DFT results

Crystal; Symmetry; System; Method; d(Si–O) for the nearest O atom among the neighbours of Si and of its original site [angstrom]; Si–O distance for the 2nd nearest O atom among the neighbors of Si and of its initial site [angstrom]; d(Si–O) for the 3rd–4th closest O atoms among the neighbours of Si and of its original site [angstrom]; Si–O distance (5th nearest O among the neighbors of Si and of its original site) [angstrom]; Si–O distance (6th nearest O among the neighbors of Si and of its original site) [angstrom]; Si–O distance (7th nearest O among the neighbors of Si and of its original site) [angstrom]
monoclinic HfO2; P21/c, #14; Si substituting for Hf, charge state 0, optimized geometry with off-center Si; PBEsol; 1.66; 1.69; 1.74; 2.55; 2.66; 2.87